DFT results

| crystal | space group | functional | result |
|---|---|---|---|
| trigonal SrSn2Te3 (strontium tin telluride) | No. 164 | MACE-MPA-0 (machine-learned potential) | stiffness matrix element C44 29.63 GPa; Poisson's ratio (Hill) 0.269; longitudinal wave speed c_L in a polycrystal 3.320 km s⁻¹; polycrystalline transverse sound velocity 1.867 km s⁻¹; θ_D^el 189.3 K |
| Rh2FeAl | P4/mmm | MACE-MPA-0 (machine-learned potential) | stiffness matrix element C44 113.8 GPa; Poisson's ratio (Hill) 0.326; longitudinal wave speed c_L in a polycrystal 6.152 km s⁻¹; polycrystalline transverse sound velocity 3.126 km s⁻¹; θ_D^el 436.2 K |
| tetragonal LaTi2TaO8 (lanthanum titanium tantalum oxide) | No. 119 | PET-OMat-S+D3(BJ) (machine-learned potential) | stiffness matrix element C44 31.71 GPa; Poisson's ratio (Hill) 0.369; longitudinal wave speed c_L in a polycrystal 6.587 km s⁻¹; polycrystalline transverse sound velocity 3.005 km s⁻¹; θ_D^el 426.8 K |
| SrYAg2 | P4/mmm | PET-OMAD-S (machine-learned potential) | stiffness matrix element C44 20.42 GPa; Poisson's ratio (Hill) 0.293; longitudinal wave speed c_L in a polycrystal 3.393 km s⁻¹; polycrystalline transverse sound velocity 1.836 km s⁻¹; θ_D^el 207.1 K |
| tetragonal InHfSb (indium hafnium antimonide) | No. 129 | PET-OMat-S (machine-learned potential) | stiffness matrix element C44 40.14 GPa; Poisson's ratio (Hill) 0.387 |
| trigonal InLiGeF6 | No. 149 | PET-MAD-S 1.6 (machine-learned potential) | stiffness matrix element C44 9.36 GPa; Poisson's ratio (Hill) 0.333; longitudinal wave speed c_L in a polycrystal 3.504 km s⁻¹; polycrystalline transverse sound velocity 1.752 km s⁻¹; θ_D^el 236.4 K |
| tetragonal intermetallic TiAgAl2 | No. 123 | PET-OMAD-S (machine-learned potential) | stiffness matrix element C44 70.91 GPa; Poisson's ratio (Hill) 0.289; longitudinal wave speed c_L in a polycrystal 5.647 km s⁻¹; polycrystalline transverse sound velocity 3.078 km s⁻¹; θ_D^el 406.9 K |
| rhombohedral ordered AlAs0.2Sb0.8 | No. 160 | PET-MAD-S 1.6 (machine-learned potential) | stiffness matrix element C44 26.67 GPa; Poisson's ratio (Hill) 0.269; theoretical Vickers hardness (H_v, empirical model) 4.426 GPa; longitudinal wave speed c_L in a polycrystal 4.752 km s⁻¹; polycrystalline transverse sound velocity 2.672 km s⁻¹; θ_D^el 290.9 K |